Task: estimate the r2SCAN meta-GGA result for the (110) surface plane of monoclinic CdNaSbS3 [#15] (8.5 Å thick layer).
Answer: electron affinity 4.19 eV

Q: What does r2SCAN+D4 give for a 2D form of rhombohedral Tl2SrO2 [#166] (1 ML)?
A: The electron affinity is 2.66 eV.

Q: What does r2SCAN meta-GGA give for the (100) surface plane of tetragonal Hg3STe2 [#119] (8.9 Å thick layer)?
A: The electron affinity is 4.57 eV.

Task: estimate the WC result for the (10-10) surface plane of trigonal CdPb2Se2Te [#164] (11.1 Å thick layer).
Answer: electron affinity 4.22 eV

Task: estimate the HSEsol result for the (100) surface plane of tetragonal Cd3BeTe4 [#121] (15.7 Å thick layer).
Answer: electron affinity 4.59 eV

Q: What does r2SCAN+rVV10 give for the (010) surface of PbGe2F6 [C2/m] (13.9 Å film)?
A: The electron affinity is 2.17 eV.

Task: estimate the HISS result for the (110) surface plane of triclinic HgMnK2Cl6 [#2] (7.2 Å thick layer) (remark: not the ground state).
Answer: electron affinity 3.18 eV

Q: What does DFT (PBEsol) give for the (001) surface of Pb2O3 [P21/c] (7.2 Å film)?
A: The electron affinity is 4.56 eV.

Q: What does HSE06 hybrid DFT give for the (11-20) surface of CsCdTlCl6 [P312] (13.6 Å film)?
A: The electron affinity is 4.77 eV.

Q: What does DFT (PBEsol) give for the (010) surface plane of monoclinic Ba2GeNAs [#11] (6.3 Å thick layer)?
A: The electron affinity is 2.56 eV.

Q: What does HSE06+D3 give for a 2D form of orthorhombic LaBrI2 [#63] (2 layers thick)?
A: The electron affinity is 3.42 eV.

Task: estimate the DFT (PBEsol) result for the (010) surface plane of monoclinic Ba3NF3 [#11] (6.0 Å thick layer).
Answer: electron affinity 1.96 eV

Task: estimate the HSE06 hybrid DFT result for the (010) surface plane of monoclinic potassium hexafluoroarsenate [#12] (3.8 Å thick layer).
Answer: electron affinity 2.38 eV

Q: What does HISS+SOC give for the (11-20) surface plane of trigonal CaGeSeO6 [#149] (9.8 Å thick layer)?
A: The electron affinity is 4.00 eV.

Q: What does N12-SX give for the (010) surface plane of monoclinic Al3InP3As [#8] (4.0 Å thick layer)?
A: The electron affinity is 3.34 eV.

Q: What does DFT (PBEsol) give for the (110) surface plane of orthorhombic Bi4S3Se3 [#26] (7.8 Å thick layer)?
A: The electron affinity is 4.26 eV.

Q: What does r2SCAN meta-GGA give for the (100) surface plane of tetragonal NbFr2SeBr5 [#107] (3.8 Å thick layer)?
A: The electron affinity is 4.35 eV.

Q: What does HSE06@PBE give for a sheet of SnGeSSe [P21/m] (1 layer)?
A: The electron affinity is 3.61 eV.

Task: estimate the r2SCAN meta-GGA result for the (11-20) surface plane of rhombohedral potassium hexafluoroosmate(V) [#148] (7.5 Å thick layer).
Answer: electron affinity 5.92 eV

Q: What does r2SCAN meta-GGA give for the (100) surface plane of tetragonal CuCs2BrCl6 [#139] (11.2 Å thick layer)?
A: The electron affinity is 6.18 eV.

Task: estimate the r2SCAN+rVV10 result for the (100) surface of MgC2 [P42/mnm] (11.8 Å film).
Answer: electron affinity 4.14 eV

Q: What does r2SCAN+rVV10 give for the (010) surface of FeSeS [P21/c] (8.3 Å film)?
A: The electron affinity is 4.95 eV.

Q: What does r2SCAN+D4 give for a sheet of CaZnAsCl [R-3m] (2 layers)?
A: The electron affinity is 3.72 eV.

Task: estimate the SCAN+rVV10 result for the (100) surface plane of orthorhombic TlK2Br3 [#71] (9.3 Å thick layer).
Answer: electron affinity 1.60 eV

Task: estimate the r2SCAN meta-GGA result for the (110) surface plane of tetragonal In2PSb [#122] (6.6 Å thick layer).
Answer: electron affinity 4.45 eV

Q: What does DFT (PBEsol) give for the (001) surface plane of orthorhombic HgCdTe2 [#62] (6.0 Å thick layer)?
A: The electron affinity is 4.15 eV.

Q: What does HSE06 hybrid DFT give for the (11-20) surface plane of rhombohedral SnPbTe2 [#166] (9.0 Å thick layer)?
A: The electron affinity is 3.73 eV.

Q: What does HSE06 hybrid DFT give for the (110) surface plane of monoclinic SnTi2Ca2O8 [#12] (10.5 Å thick layer)?
A: The electron affinity is 2.35 eV.

Q: What does HISS give for I-site S (S(I)) in a sheet of Au2BrI (1 in every 9 substituted) (remark: doubtful)?
A: The electron affinity is 4.67 eV.

Task: estimate the DFT (PBEsol) result for Se-site I (I(Se)) in a sheet of Ga2SeS (1 in every 8 substituted) (remark: doubtful).
Answer: electron affinity 4.22 eV

Q: What does r2SCAN+D3(BJ) give for a 2D form of trigonal TiHf2Se6 [#162] (1 ML)?
A: The electron affinity is 5.24 eV.

Q: What does r2SCAN+SOC give for the (110) surface plane of cubic BiIrTh [#216] (9.6 Å thick layer)?
A: The electron affinity is 3.33 eV.